Crystal & Functional & Remark & Upper-limit estimate of log10(k∞ / s⁻¹) at T = 200 °C \\
\hline
the gas-phase reaction Ni(CO)3(PH3) → Ni(CO)2(PH3) + CO & a collision-limit estimate on r2SCAN-D4//PBE0-D3(BJ) & not checked against measurements & 1.9 \\